| crystal | space group | theory | DOS within ~0.2 eV of E$_F$ [states/eV per atom] | G$_{VRH}$ [GPa] | modulus of elasticity (Hill average) [GPa] | c$_{11}$ [GPa] | c$_{12}$ [GPa] | c$_{13}$ [GPa] |
|---|---|---|---|---|---|---|---|---|
| hexagonal C2 Nb4 S1 Zn1 | P-6m2, #187 | PBEsol | 0.485 | 108.3 | 272.1 | 343.4 | 92.04 | 138.4 |